Simulation summary

1. PtAgSn₂ (P3̄m1, #164): DFT (r2SCAN) N(E) within ~0.2 eV of E_F 0.381 states/eV per atom, average Fermi velocity 8.875 10⁵ m/s
2. HfSn (R3̄m, #166): DFT (PBEsol) mass density 11.43 g cm⁻³, mean nearest-neighbor separation 3.064 Å, lattice parameter a 3.191 Å, lattice parameter c 14.69 Å, shortest interatomic distance involving Sn 3.064 Å
3. In2AlSb3 (P3m1): GW (G0W0@PBE) computed energy band gap 0.75 eV
4. InAlPSb (P-4m2), -3% uniaxial strain along [100], other dimensions held: DFT (PBEsol) (remark: without LO-TO splitting) highest phonon wavenumber at q = 0 (without LO–TO splitting) 383 cm⁻¹